Simulation summary

| Compound | System | Theory | Remark | Average cation Bader charge in cation layer 1 [e] | Average cation Bader charge in cation layer 2 [e] | Average cation Bader charge in cation layer 3 [e] | Average cation Bader charge in cation layer 4 [e] | Average cation Bader charge in cation layer 5 [e] | Average cation Bader charge in cation layer 6 [e] |
|---|---|---|---|---|---|---|---|---|---|
| a shorted capacitor of polar (Pca21) Hf0.5Zr0.5O2 (001) between Ti-ended TiN(111) electrodes | 8 cation planes thick, ordered alloy, rock-salt TiN strained to fit the film, abrupt single-domain model, polarization counted from cubic fluorite, polarized from bottom to top, with one added H atom between cation planes 5 and 6 from the bottom, one per 79 Å², neutral cell, planes counted from the interface that the polarization points away from | r2SCAN+rVV10 | not checked against measurements; the film became distorted at an interface | 2.21 | 2.67 | 2.67 | 2.67 | 2.66 | 2.64 |